Calculated properties

| formula | system | method | remark | mean optical permittivity |
|---|---|---|---|---|
| Pca2₁ Hf0.5Zr0.5O2 with 6.25% Ta on cation sites and 3.12% N on anion sites | zero external stress, random alloy modelled by one Hf15Zr15Ta2O62N2 SQS | r2SCAN+rVV10 | not checked against measurements | 5.06 |
| tetragonal (P42/nmc) HfO2 with Be on 3.12% of the cation sites and compensating vacancies on 1.56% of the O sites | stress-free, one quasi-random Hf31BeO63 cell | DFT-PBEsol | not checked against measurements; the tetragonal cell is distorted, and is tetragonal only on average; the cell is held, and may deform if free | 5.05 |